First-principles data

Formula, Symmetry, Case, Theory, Remark, Result
Pt5Pd, C2/m, -, PBEsol, without LO-TO splitting, highest-frequency Γ mode without LO–TO splitting 210 cm-1
SrTaP2O8, C2/m, -1% biaxial strain in the (001) plane, PBEsol, -, V/N 13.4 A^3/atom
NbLu2PO8, P-42m, -, PBEsol, doubtful: the cell and its end members may not have kept one structure, excess enthalpy over a mechanical mixture of P4/nbm LuPO4 and P4/nbm LuNbO4 19.95 meV/atom
GaCuPdIr, F-43m, at 2.5 GPa, PET-OMat-S (machine-learned potential), without LO-TO splitting, highest-frequency Γ mode without LO–TO splitting 212 cm-1
Pb5S2Se3, I4/mmm, +1.5% biaxial strain in the (001) plane, evGW0@r2SCAN, -, calculated minimum direct energy gap 0.761 eV
GaPt2Hf, P63/mmc, +1.5% biaxial strain in the (11-20) plane, HISS, -, density of states N(E) averaged over approximately EF ± 0.2 eV 0.260 states/eV per atom; energy difference ΔE with respect to the unstrained lattice 7.852 meV/atom; mean biaxial stress (tension positive) 4.877 GPa
TaSe2, R-3m, +2.25% shear strain between [1-100] and [11-20], r2SCAN+rVV10, -, density of states N(E) averaged over approximately EF ± 0.2 eV 0.533 states/eV per atom; mean carrier speed at the Fermi energy 5.065 10⁵ m/s
NbTl3O4, Imm2, at 2 GPa, HSE06, -, calculated bandgap energy 3.05 eV